First-principles data

* InAs, thin (110)-oriented layer, with a thickness of about 11 Å: HSE ionization potential 5.24 eV
* TaWMo3P5 [P3m1]: DFT-LDA cell length a 3.211 Å, c-axis length 15.99 Å
* ordered Cd₀.₅Zn₀.₅S [R3m, no. 160], (112̄0) slab, thickness t = 3.9 Å: PET-OMAD-S (machine-learned potential) surface energy γ 0.35 J m-2
* ordered Si₀.₅Sn₀.₅ [Pmm2, no. 25], (100) slab, 14.9 Å thick hydrogen-passivated film: r²SCAN ionization potential 4.59 eV
* Li₃Al₂GaO₆ [C2/m, no. 12], (010) slab, thickness t = 8.5 Å: r2SCAN+D4 theoretical band gap 4.11 eV
* HfO2 [P42/nmc], (100) surface, 7.1 Å film: HSE06@PBE theoretical band gap 5.59 eV [measured: bulk HfO2 (amorphous): band gap 5.7 eV (electron energy loss spectroscopy)]
* Ga3AsBi2 [Imm2], (010) surface, 6.5 Å film: PET-MAD-S 1.6 (machine-learned potential) surface energy γ 0.40 J m-2
* NaMoO₂ [R3̄m, no. 166], (112̄0) slab, thickness t = 7.1 Å: RPBE work function φ 1.96 eV
* PbO, Al substituting for Pb in a sheet, 6.25% Al: PBE+D3(BJ) work function φ 2.25 eV
* w-BN: non-SCC DFTB+LJ (tight binding) theoretical band gap 8.48 eV [measured: BN (adamantine): band gap 6.5 eV (300 K)]
* CuPt-ordered In2AsSb [R3m], (11-20) surface, 8.8 Å film: DFT-LDA EA 4.18 eV
* AlN, (101̄0) slab, thickness t = 10.8 Å: MEAM (force field) surface energy γ 1.61 J m-2
* ordered MgSe₀.₅Te₀.₅ [P6̄m2, no. 187]: PET-OMAD-S (machine-learned potential) volume per atom 23.0 Å³/atom
* half-Heusler ZrCoBi: SevenNet-0 (machine-learned potential) formation energy from the elements -0.40 eV atom⁻¹
* InTe, Zn substituting for In in a sheet, 1 in 18: GGA-PBEsol theoretical largest spacing between adjacent energy levels near the Fermi level 1.212 eV, theoretical energy separation between the highest filled and lowest empty states 0.000 eV
* Ir₃Al [Pm3̄m, no. 221]: GGA-PBEsol density of electronic states g(E) within roughly 0.4 eV on either side of the Fermi level 0.915 states/eV per atom